Computed values

cubic Rb2Te, neutral point defect V_Rb, cell size N_atoms = 24; r2SCAN+rVV10; total spin moment per cell: 1 μ_B; largest local magnetic moment (spin contribution): 0.101 μ_B